DFT results

DD-RSH-CAM with spin-orbit coupling predicts that ZnAl2GeN4 in Pmn2_1 has a computed excess of the least direct gap over the band gap by DD-RSH-CAM of 0.00 eV.

DD-RSH-CAM with spin-orbit coupling gives ilmenite-type zinc metagermanate in R-3 a computed excess of the least direct gap over the band gap by DD-RSH-CAM of 0.21 eV.

DD-RSH-CAM with spin-orbit coupling predicts that BeGa4S7 (beryllium gallium sulfide) in C2 has a computed excess of the least direct gap over the band gap by DD-RSH-CAM of 0.00 eV.

DD-RSH-CAM with spin-orbit coupling gives Zn2AsN3 in Cmc2_1 a computed excess of the least direct gap over the band gap by DD-RSH-CAM of 0.10 eV.

DD-RSH-CAM with spin-orbit coupling predicts that CuBe2AlTe4 (copper beryllium aluminum telluride) in I-42m has a computed excess of the least direct gap over the band gap by DD-RSH-CAM of 0.11 eV.

DD-RSH-CAM predicts that CF-type monocalcium aluminate has a computed excess of the least direct gap over the band gap by DD-RSH-CAM of 0.00 eV.

DD-RSH-CAM with spin-orbit coupling gives Cs2GeICl3 in Pnma a computed excess of the least direct gap over the band gap by DD-RSH-CAM of 0.00 eV.

DD-RSH-CAM with spin-orbit coupling gives NaIO3 (sodium iodate) in Pnma a computed excess of the least direct gap over the band gap by DD-RSH-CAM of 0.23 eV.

DD-RSH-CAM with spin-orbit coupling gives Sr2PaP3 (strontium protactinium phosphide) in C2/m a computed excess of the least direct gap over the band gap by DD-RSH-CAM of 0.06 eV.

DD-RSH-CAM with spin-orbit coupling gives ordered W0.5Mo0.5SeS in P-6m2 a computed excess of the least direct gap over the band gap by DD-RSH-CAM of 0.00 eV.

DD-RSH-CAM with spin-orbit coupling gives Be3TeSe2 in Cmc2_1 a computed excess of the least direct gap over the band gap by DD-RSH-CAM of 0.00 eV.

DD-RSH-CAM gives K2(NO3)(N3) in Pmc21 a computed excess of the least direct gap over the band gap by DD-RSH-CAM of 0.15 eV.

DD-RSH-CAM gives Al2S3 (aluminum sulfide) in Cc a computed excess of the least direct gap over the band gap by DD-RSH-CAM of 0.03 eV.

DD-RSH-CAM with spin-orbit coupling predicts that Li3TaTe4 (lithium tantalum telluride) in P-43m has a computed excess of the least direct gap over the band gap by DD-RSH-CAM of 0.34 eV.

DD-RSH-CAM with spin-orbit coupling predicts that CuMg2AlS4 in Pmn21 has a computed excess of the least direct gap over the band gap by DD-RSH-CAM of 0.01 eV.

DD-RSH-CAM with spin-orbit coupling predicts that GaBO3 (gallium borate) in P2_1 has a computed excess of the least direct gap over the band gap by DD-RSH-CAM of 0.10 eV.